Calculated properties

Compound & Symmetry & Method & Mean electron effective mass [electron masses] \\
\hline
GdSI & Pmmn & r2SCAN+rVV10 & 6.20 \\
monoclinic sodium lithium mercury telluride NaLiHgTe$_2$ & C2/m, #12 & r2SCAN+rVV10 & 0.24 \\
NdHoGeCl2 & P3m1 & r2SCAN+rVV10 & 0.29 \\
tetragonal potassium thallium indium chloride KTlIn$_2$Cl$_8$ & I$\bar{4}$, #82 & r2SCAN+rVV10 & 2.10 \\
orthorhombic BaSbO$_2$I & Cmcm, #63 & r2SCAN+rVV10 & 0.72 \\
tetragonal Rb$_2$TiBr$_2$Cl$_4$ & I4/mmm, #139 & r2SCAN+rVV10 & 2.90 \\
orthorhombic cesium rubidium calcium chloride CsRb$_2$CaCl$_5$ & Immm, #71 & r2SCAN+rVV10 & 0.49 \\
monoclinic scandium tin fluoride ScSnF$_5$ & C2/c, #15 & DFT (r2SCAN) & 1.10 \\
cubic lutetium gallium oxide Lu$_3$Ga$_5$O$_{12}$ & Ia$\bar{3}$d, #230 & DFT (r2SCAN) & 0.33 \\
monoclinic thallium copper mercury iodide Tl$_2$CuHgI$_6$ & C2/m, #12 & r2SCAN+rVV10 & 1.80 \\
triclinic C$_7$H$_4$Ag$_2$O$_6$S & P$\bar{1}$, #2 & r2SCAN+rVV10 & 2.30 \\
tetragonal sodium gadolinium titanium oxide NaGdTiO$_4$ & P4/nmm, #129 & DFT (r2SCAN) & 0.92 \\